DFT results

amorphous mixed oxide of indium, gallium and zinc in the atomic proportions 1:4:1, O atom (bonded to 1 In, 2 Ga and 1 Zn; 3.81 Å from the defect) at interstitial H (charge -1; as a hydroxyl; nearest metals Ga at 2.3 Å, Ga at 2.4 Å, Ga at 2.6 Å, Ga at 2.7 Å and Ga at 2.8 Å) | DFT (r2SCAN) (remark: not checked against measurements; a learned potential made the glass; metals trap two of the electrons, and in HSE06 such forms are almost never as stable as charge +1; includes a lasting rearrangement of the glass; without the cell's charged background, about 0.2 eV higher per unit of positive charge; with the core hole its sign may differ) | initial-state O 1s core-level shift (CLS) from the mean O binding energy in the defect-free film 0.18 eV | O 1s binding energy shift without final-state effects, relative to the same atom in the absence of the defect 0.07 eV
gallium monoarsenide (GaAs), Te(As)-Vac(Ga) associate, charge -1, spin 1/2, about Cs symmetry, nucleus: Ga with 4 As at 2.44 to 2.49 Å, 5.95 Å from the atom with the most spin, mean of 2 alike | PBEsol on HSE06 geometries (remark: sensitive to the k-mesh; the isotropic part lacks core polarization) | ⁶⁹Ga isotropic hyperfine coupling 27.5 MHz | axial hyperfine coupling constant b of ⁶⁹Ga (with A∥ = a + 2b) 5.63 MHz